Computed values

hexagonal diamond Si (space group P63/mmc), (10-11) surface, 4.4 Å film, hydrogen-capped / DFT (LDA) / electron affinity: 3.56 eV
Mg2Rh (space group I4/mmm, tetragonal) / DFT-r2SCAN / length of lattice vector a: 3.176 Å / length of lattice vector c: 10.01 Å
TaRuCu2 (space group I4/mmm), (100) surface, 7.3 Å film / DFT-PBEsol / WF: 4.66 eV
Zr4Nb4Bi3Sb (space group Amm2, orthorhombic) / DFT-PBEsol / atomic volume: 21.5 Å3/atom
Cs2SiH2F4 (space group C2/m) / DFT-PBEsol / B0: 20 GPa
La3Pt4Ge2 (space group C2/m, monoclinic) / DFT-PBEsol / atomic volume: 22.1 Å3/atom
CaRu2Zn2B (space group P4/mmm, tetragonal), neutral B vacancy, simulation box of 24 atoms / HISS / density of states within about 0.4 eV of the Fermi energy: 0.517 states/eV per atom
KMnVF6 (space group P312), (11-20) surface, 10.9 Å film / DFT-HSE06 / net magnetic moment μ: 0.78 μ_B/atom
NbMo5Pt2 (space group P-4m2, tetragonal), Zn replacing Pt, substituted fraction x = 1/8 / DFT-HSE06 / density of states within about 0.4 eV of the Fermi energy: 0.705 states/eV per atom
SrAuP(11-20) surface (space group P-6m2, hexagonal), film 8.6 angstroms in thickness / DFT-PBEsol / surface energy γ: 0.90 J/m^2
CaZnSi (space group P63/mmc, hexagonal), neutral Zn vacancy, 54-atom cell, chemical potentials of the pure elements / SCAN+rVV10 (remark: doubtful: it includes the strain energy of another functional's geometry) / energy of formation: 1.49 eV
Co2Ni2GeSi3(110) surface (space group Fmm2, orthorhombic), film 6.6 angstroms in thickness / HISS (remark: doubtful) / WF: 4.84 eV
Y3Au2Al (space group P4/mmm, tetragonal), neutral B at an interstitial site, 24-atom cell, chemical potentials of the pure elements / DFT-PBEsol / energy of formation: 0.76 eV
trilithium niobate (Li3NbO4) (space group I4/mmm, tetragonal), (100)-oriented surface, film 4.1 angstroms in thickness / HISS+SOC / ionization energy: 7.59 eV
AgCd2AlS4 (space group I-42m, tetragonal) / PET-MAD-S 1.6 (machine-learned potential) / c44: 26.15 GPa / Poisson's ratio (Hill): 0.365 / polycrystalline longitudinal sound velocity: 4.470 km s⁻¹ / polycrystalline shear wave velocity: 2.060 km s⁻¹ / Debye temperature (elastic): 242.2 K
Cd2ZnSe3(11-20) surface (space group P3m1, trigonal), film 8.4 angstroms in thickness / PBEsol+D3 (remark: doubtful: it includes the strain energy of another functional's geometry) / surface energy γ: 0.47 J/m^2
Hf2ZrSnSe8 (space group P3m1), Sb substituting for Se (site 2 of 8), 1 in 24 / r2SCAN+rVV10 / computed highest occupied to lowest unoccupied eigenvalue gap: 0.000 eV
Ca2Pd6Ge3 (space group P31m), neutral Pd vacancy (10-fold site), 33-atom cell / HSE03 / density of states within about 0.4 eV of the Fermi energy: 0.403 states/eV per atom
Y2CoNiB2N2 (space group P-4m2), Cd substituting for Co, 1 in 4 / MACE-MPA-0 (machine-learned potential) / energy of substitution: 2.65 eV
In2Te3 (space group C2/m), sheet, 2 layers / rVV10 / electron affinity: 4.52 eV
Ag2In (space group Pnma), neutral In-on-Ag antisite (site 1 of 2), 24-atom cell / BEEF-vdW / density of states within about 0.4 eV of the Fermi energy: 0.311 states/eV per atom
SrBiVO5 (space group P-1, triclinic) / DD-PBE0 / computed largest gap near EF: 4.920 eV / computed highest occupied to lowest unoccupied eigenvalue gap: 4.920 eV
MoTlOI4 (space group C2, monoclinic) / DFT-r2SCAN (remark: not the ground state) / net magnetic moment μ: 0.14 μ_B/atom
zinc-blende indium monophosphide (space group F-43m, cubic) / GW (G0W0@r2SCAN) / computed largest gap near EF: 1.331 eV / computed highest occupied to lowest unoccupied eigenvalue gap: 1.331 eV; vs measured: band gap = 1.34 eV (zinc blende, 300 K)
Rb2KAs(11-20) surface (space group P63/mmc, hexagonal), film 14.6 angstroms in thickness / HSE12s / electron affinity: 2.35 eV
CoPdNi3 (space group R3m, rhombohedral) / BEEF-vdW / net magnetic moment μ: 0.78 μ_B/atom
Pd3PtNi4Ge2Ti2 (space group I4mm, tetragonal) / DFT-r2SCAN / E_form: -0.39 eV atom⁻¹
In4AlP4Sb (space group Cm, monoclinic), neutral In vacancy (site 1 of 4), simulation box of 30 atoms / DFT-HSE06 / computed largest gap near EF: 0.424 eV / computed highest occupied to lowest unoccupied eigenvalue gap: 0.000 eV / largest local magnetic moment (spin contribution): 0.207 Bohr magnetons
Ti7Nb3Ga3Sb3 (space group P-62m), neutral Ti vacancy (8-fold site), 32-atom cell, from the pure elements / r2SCAN+SOC (remark: doubtful: it includes the strain energy of another functional's geometry) / energy of formation: 1.75 eV
ZrV3Mo2N6 (space group P3m1, trigonal), Cr replacing Mo (site 1 of 2), 25% Cr doping / DFT-HSE06 / density of states within about 0.4 eV of the Fermi energy: 0.369 states/eV per atom
HfTiMoCo (space group F-43m, cubic) / DFT-HSE06 / density of states within about 0.4 eV of the Fermi energy: 0.473 states/eV per atom
Sc3NiZn2 (space group Cmmm), (010) surface, 6.9 Å film / DFT-PBEsol / density of states within about 0.2 eV of the Fermi energy: 1.213 states/eV per atom